Simulation summary

Au<sub>2</sub>InSn in P-6m2, fixed Au<sub>2</sub>AgSn cell by DFT (PBEsol) -> ⟨d<sub>NN</sub>⟩ (In site, 6-fold coordination) 2.792 Å